| crystal | symmetry | system | functional | remark | result |
|---|---|---|---|---|---|
| bulk anatase (I41/amd) TiO2 | - | - | one-shot HSE06 on r2SCAN+rVV10 orbitals and geometries | not checked against measurements; these methods wrongly put other TiO2 phases below rutile | E − E$_{bulk}$(rutile, P42/mnm) -90.5 meV per cation |
| SiOCH, modeled as methylated amorphous SiO$_{2}$ with 2.8 Si-CH$_{3}$ and 1.4 OH per nm² | - | reaction O-H* + Ru(PhEt)(Et-chd) → O-Ru(PhEt)(Et-chd·H)* (Ru(PhEt)(Et-chd) = (1-ethyl-1,4-cyclohexadiene)(ethylbenzene)ruthenium), surface cell area 1.45 nm² | r2SCAN+rVV10 | one patch of a glass that a learned potential made; the slab may have a lower form | d(H–C) of the new bond in the product 1.09 Å; d(Ru–O) of the new bond in the product 2.07 Å |
| Si segregant at the Ti-terminated Mo(110)/TiN(111) coincidence interface | - | Γ = 1/0.98 atoms/nm², 14:13 interface supercell, twisted by 0.8°, TiN lattice strained 0.2% and -2.7% | PBEsol | the same calculation in r2SCAN missed its lab check; an idealized interface, with no sites tried inside the TiN | Δ(2γ_int) per solute atom in the Rice-Wang model, solute on the TiN fracture surface (negative = embrittling) 0.58 eV |
| interstitial O at the coincidence interface of C54 TiSi2(001) with bcc Ta(110) | - | interfacial solute concentration 1 atom per 1.18 nm², surface meshes matched 6:15, azimuthal rotation 10.7°, epitaxial strains in Ta of 1.6% and 0.2%, Miller indices for a < b < c | r²SCAN | this method missed its lab check; an idealized interface, with no sites tried inside the Ta; the conductor would break within itself first | Δ(2γ_int) per solute atom in the Rice-Wang model, solute on the TiSi$_{2}$ fracture surface (negative = embrittling) -0.62 eV; change in Griffith work of interfacial separation due to the solute, per unit area, solute on the TiSi$_{2}$ free surface after cleavage -0.08 J/m² |
| gas-phase ion-pair process e⁻ + RhCl(PF$_{3}$) → RhCl⁺ + PF$_{3}$⁻ + e⁻ | - | - | r2SCAN-D4//ωB97X-D3(BJ) | not checked against measurements; a ground state's spin is unsure | E$_{th}$ (thermochemical, 0 K) 11.10 eV |
| a (110) superlattice of perovskite SrTiO3 and LaScO3 | - | 1 and 1 cation planes in turn, stress-free, space group P21, pseudocubic axes a ≤ b | PBEsol on r2SCAN+rVV10 geometries | not checked against measurements | average BEC of Sc along a 4.52 e; mean Sc BEC along b 4.88 e; avg. Sc Born effective charge (BEC, cc component) 4.25 e; average BEC of Ti along a 5.66 e; mean Ti BEC along b 5.87 e; avg. Ti Born effective charge (BEC, cc component) 5.79 e |
| production of OH⁻ plus Sc(OH)$_{2}$ by dissociative attachment of a free electron to vapor-phase Sc(OH)$_{3}$ | - | - | B2GP-PLYP-D3(BJ)//ωB97X-D3(BJ) | not checked against measurements | E$_{th}$ (thermochemical, 0 K) 3.71 eV |
| (0001) surface of β-Si$_{3}$N$_{4}$ with NH$_{2}$ and NH coverages of 6.0 and 6.0 nm⁻² | - | W atom (bonded to 6 F, and to N of the surface) of intact adsorbed WF6, coverage = 0.67/nm2 | r2SCAN+rVV10 | - | d$_{min}$(W–F) 1.86 Å; largest bond length d(W–F) 1.89 Å; interatomic distance of the W-N bond (adsorbate to substrate) 2.21 Å; vertical position with respect to the top non-H surface atom prior to adsorption 2.1 Å |
| wurtzite AlN | P6$_{3}$mc, hexagonal | N$_\text{Al}$ center, charge +3, spin 1/2, about Cs symmetry, nucleus: N with 3 Al at 1.88 to 1.91 Å, with the most spin | HSE06 | - | atomic p spin population ρ$_{p}$ (PAW sphere) 0.523 electrons |
| amorphous In-Zn-O with In:Zn = 1:1 | - | O atom (bonded to 2 In and 2 Zn; 2.39 Å from the defect) at an O vacancy holding one H (charge +1; as H on metal; the missing O was bonded to 3 In and 1 Zn; nearest metals In at 2.0 Å, In at 2.3 Å, In at 2.5 Å, Zn at 2.6 Å and Zn at 2.6 Å) | r²SCAN | such values missed their lab check; a learned potential made the glass | ¹⁷O QCC (C_Q) 1.21 MHz; EFG asymmetry parameter η 0.67 |
| SiI$_{3}$N(CH$_{3}$)$_{2}$(ads) → SiI$_{2}$N(CH$_{3}$)$_{2}$(ads) + I(ads) on TiSi(210) (Si termination, b < c < a setting) | - | - | harmonic transition-state theory on r2SCAN+rVV10//rev-vdW-DF2 | the same calculation in rev-vdW-DF2 missed its lab check on barriers | log10 k$_{fwd}$ (s⁻¹) at 200 °C 11.1; log10 k$_{fwd}$ (s⁻¹) at 300 °C 11.4; log10 k$_{fwd}$ (s⁻¹) at 400 °C 11.6; lg(k$_{rev}$/s⁻¹) at 300 °C, site-normalised, unit coverages -4.1; log10 of the fraction of gas-phase collisions with the surface that lead to reaction at 300 °C 0.0 |
| Pt(111) at a terrace loading of 3.7 F/nm² | - | etch step *PtF + *F → PtF2(g) (the Pt is an adatom, and takes F from the terrace), 1.07 nm² supercell | RPBE//r2SCAN+rVV10 | not checked against measurements; its electronic state is in doubt | E(adsorbed product, lowest form found) − E(reactant state) -0.05 eV |